DFT results

BaO$_4$Sn$_3$ (P-62c); PBEsol, with the gap widened to HSE06's; electronic permittivity with the gap widened to HSE06's 5.4; static permittivity with the gap widened to HSE06's 14.1
K$_3$O$_3$Sm (Imma); PBEsol, with the gap widened to HSE06's (remark: 4f levels left out); electronic permittivity with the gap widened to HSE06's 3.0; static permittivity with the gap widened to HSE06's 11.5
sulvanite-type Cu$_3$NbS$_4$; PBEsol, with the gap widened to HSE06's; electronic permittivity with the gap widened to HSE06's 5.8; static permittivity with the gap widened to HSE06's 6.0
Cs3TmS3 (C2/m); PBEsol, with the gap widened to HSE06's (remark: 4f levels left out); electronic permittivity with the gap widened to HSE06's 3.2; static permittivity with the gap widened to HSE06's 8.3
TeZn, carriers: both; PBEsol, with the gap widened to HSE06's; electronic permittivity with the gap widened to HSE06's 7.6; static permittivity with the gap widened to HSE06's 10.4
MgTe (F-43m); PBEsol, with the gap widened to HSE06's; electronic permittivity with the gap widened to HSE06's 4.9; static permittivity with the gap widened to HSE06's 7.4
CN$_2$Zn (I-42d); PBEsol, with the gap widened to HSE06's; electronic permittivity with the gap widened to HSE06's 3.3; static permittivity with the gap widened to HSE06's 6.6
CaF$_6$Ti (Fm-3m); PBEsol, with the gap widened to HSE06's; electronic permittivity with the gap widened to HSE06's 2.0; static permittivity with the gap widened to HSE06's 6.4